Compound, Space group, System, Method, Remark, Result
ordered Hf₀.₅Zr₀.₅O₂, No. 7, "magnesium at the hafnium position complexed with nitrogen at the oxygen position, polar orthorhombic phase, Hf and Zr in alternate (001) planes, charge +3, at a 3-fold site of O, C1 symmetry, local vibrational mode: the 3rd highest of 3", DFT-r2SCAN, -, normalized kinetic energy distribution (KED) weight in the mode for a neighboring O atom 1.26 Å away from the defect's N 0.43; normalized kinetic energy distribution (KED) weight in the mode for a neighboring O atom 1.27 Å away from the defect's N 0.40; fraction of the mode's kinetic energy localized on the defect's N atom 0.16
Ge(001)-2x1:Cl, -, "reaction BH3(g) + Cl* → BH2* + HCl(g) (exchange with a surface group; the two bonds swap partners) at a surface Sn atom next to Ge, lateral cell area of 2.56 nm²", r2SCAN+rVV10, not checked against measurements, "pre-reaction adsorption energy, negative when bound -0.60 eV; energy change on going from the separated reactants to the separated products 0.24 eV"
one Ir atom replacing one Si atom 2.7 Å under the Si-terminated (011) face of IrSi, -, axis convention b < a < c, BEEF-vdW on rescaled rev-vdW-DF2 geometries, "the same calculation in rev-vdW-DF2 missed its lab check on pure metals; a whole plane shifted sideways, so it may depend on the slab's size", formation energy of substitutional Ir on the Si site (referenced to the elemental solids) 3.49 eV
amorphous In-Ga-Zn oxide (In:Ga:Zn = 1:2:1), -, "Ga atom (bonded to 4 O at 1.79 to 1.95 Å), defect-free, quenched sample 6", LAK on r2SCAN geometries, such values missed their lab check; a learned potential made the glass, NQCC C_Q for Ga-71 -23.8 MHz
Al4Sb3As, P-43m, "F on As's site, an ordered alloy, with the pure elements as reservoirs", r2SCAN+rVV10 with HSE06 band edges, not checked against measurements, "formation energy with the Fermi level at midgap -1.08 eV; energetically most favorable charge state, Fermi level halfway between VBM and CBM 0.00 e"
"thermal ALD of ScSi on Sc/Si-terminated ScSi(010) (axes c < a < b) from Sc(N(CH3)2)3, then Si2Cl6, then H2", -, "doses: 10 Pa for 2 s then 100 Pa for 10 s then 100 Pa for 10 s, with 5 s purges", a mean-field microkinetic model on RPBE//rev-vdW-DF2 (worse than guessing on published processes), "this model missed its lab check; the model has no silicide that is richer in Si; growth from the precursor alone may be false; the model has no sink for the precursor's carbon, so any that stays limits growth; some by-products' volatility is assumed; self-limited growth, with solid C favoured", net growth per cycle (GPC) of Sc at 400 °C 0.73 atoms/nm²
amorphous HfO2 with 6.7 F per nm², -, "ligand transfer F* + SiCl3(CH3) → Cl* + SiFCl2(CH3), which hands Cl to a top Hf atom (originally bonded to 5 F and 1 O), 1.19 nm² cell", HSE06-D3(BJ)//r2SCAN+rVV10, "r2SCAN+rVV10 missed its lab check on barriers; one patch of a glass that a learned potential made; the barrier may be largely the molecule's release from another site; the surface is metastable, as it has a lower form", energy barrier from the adsorbed state 0.91 eV; apparent activation barrier relative to the separated reactants 0.07 eV; ETS − E_products(ads) 0.88 eV; largest cumulative energy rise from any state to a later one on the reaction and desorption pathway 0.91 eV
bare (110)-oriented surface of rutile-structured TiO₂, -, "C atom (in C2H5Zn; bonded to 3 H and C) of the adsorbed product of the step ZnEt2 → ZnEt* + Et*, 0.87 nm⁻² coverage", HSE06 ΔSCF on r2SCAN+rVV10 geometries, "its lab check passed, but had no case like this; the product may have lower forms", BE(C 1s) relative to E_vac of the surface prior to adsorption (single-line experimental calibration) 290.13 eV
AlN(0001) surface with 75% of the surface Al sites terminated by OH and 25% by H₂O, -, "band of the O-H stretch of OH bonded to Al (one mode per cell), A_cell = 1.0 nm²", rev-vdW-DF2, not checked against measurements; the slab has an unscreened polarization field, absolute IR intensity A per cell (E-field perpendicular to the surface) 8.3 km/mol
"amorphous Si₄₆N₃₂C₂₆H₂₈ (SiCN:H, [H] = 21 at.%)", -, "reaction Si-H + HCl → Si-Cl + H2 of one molecule with one Si-H bond, at one 1.49 Å bond picked for a low transition state and for a low product, with the attacked Si bonded to 1 H, 2 N and 1 C, and the leaving H to 1 Si", transition-state theory on r2SCAN+rVV10, not checked against measurements; the glass is a bond-switching model; this glass's gap and easiest reactions may be those of defects; no tunnelling or back reaction, decadic logarithm of the rate coefficient in s⁻¹ for a molecule in the site neighbouring the bond at 400 °C 5.2; common logarithm of the rate per bond in s⁻¹ at sorption equilibrium with 1 bar of gas at 400 °C -0.3; decadic logarithm of the rate coefficient in s⁻¹ for a molecule in the site neighbouring the bond at 900 °C 8.5; common logarithm of the rate per bond in s⁻¹ at sorption equilibrium with 1 bar of gas at 900 °C 2.5
"wurtzite AlN alloyed with Zn and Zr at 8.33% and 8.33% of the cation sites, respectively", -, "(0001) epitaxial film, +2% biaxial strain, alloy modeled by one Al₄₀Zn₄Zr₄N₄₈ SQS, polarization reversal of 48 formula units along the lowest path found without constraints", HSE06 on r2SCAN+rVV10 geometries, -, theoretical band gap (at the transition state) 3.3 eV
Br loss from MoO₂Br₂* to give MoO₂Br* and Br* on the Si-terminated (110) facet of Mo₃Si already carrying 14.8 H adatoms per nm², -, lateral cell area: 1.35 nm², harmonic transition-state theory on RPBE//rev-vdW-DF2, "the barrier may be too high, as the path starts above the reactants' lowest state; the layer rearranges into a higher form than its reference, and a lower one may exist; may be too fast, as any rise to the separated fragments isn't counted", "log10 γ (reaction probability per gas-phase collision with the surface, no blocking by the layer, 300 °C) -7.8"
H loss from SiH₄* to give SiH₃* and H* on the Si-terminated (101̄2) facet of TaSi₂ already carrying 6.5 I adatoms per nm², -, lateral cell area: 1.53 nm², harmonic transition-state theory on RPBE//rev-vdW-DF2, "the surface itself rearranges; the layer rearranges into a higher form than its reference, and a lower one may exist; an adsorbed state may be short-lived; the barrier may be far too high, as the path may not begin at the reactant's lowest pose; the search may have missed a lower arrangement of the layer; getting through the layer probably has a higher barrier", "lg(k_rev/s⁻¹) at 300 °C, site-normalised, unit coverages 9.5"
reaction Ru(tmm)(CO)3* → Ru(tmm)(CO)2* + CO* on Ru(10-15) precovered with 8.9 O per nm², -, "1.69 nm² cell, tmm: trimethylenemethane", harmonic transition-state theory on optB88-vdW//rev-vdW-DF2, "the same calculation in rev-vdW-DF2 missed its lab check on clean surfaces' barriers; the layer has a lower arrangement that the search missed; the barrier may be far too high, as the path may not begin at the reactant's lowest pose; the layer rearranges into a higher form than its reference, and a lower one may exist; the search may have missed a lower arrangement of the layer; may be too fast, as any rise to the separated fragments isn't counted", "log10 γ (reaction probability per gas-phase collision with the surface, no blocking by the layer, 300 °C) 0.0"
[Pd(C₂O₄)₂]2- (solvent: water), -, "square planar, singlet, ligand bound by 4 carboxyl O; ligand, in any protonation state: oxalate", B3LYP-D4/C-PCM with no outer waters, -, ZPE 139.4 kJ/mol; coordination number of the Pd center 4
Ti-for-Si substitution at the Ru(0001)/Si-terminated CoSi₂(111) CSL interface, -, "lowest-energy site, 1 solute atom per 0.86 nm², 7:13 coincidence of surface unit cells, 5.2° in-plane rotation, Ru strained by 2% and 2%", DFT-r2SCAN, "an idealized interface, with no sites tried inside the Ru", d_min(Ti-Co) at the Ti solute 2.34 Å; d_min(Ti-Si) at the Ti solute 2.63 Å; net Bader charge of the Ti solute 1.43 e; atomic volume of the Ti solute (Voronoi) 14.4 Å3